First-principles data

With HSE06 on r2SCAN geometries, we obtain for a Zn atom (bonded to 4 O; 3.46 Å from the defect) at an O vacancy (charge 0; the missing O was bonded to 2 Ga and 1 Zn; nearest metals Zn at 1.4 Å, Ga at 1.6 Å, Ga at 2.6 Å, Ga at 3.2 Å and Zn at 3.5 Å) in amorphous InGaZnO₄ generated with a cooling rate of 3 K/ps (remark: such values missed their lab check; a learned potential made the glass) a quadrupole coupling C_Q of ⁶⁷Zn of 13.0 MHz.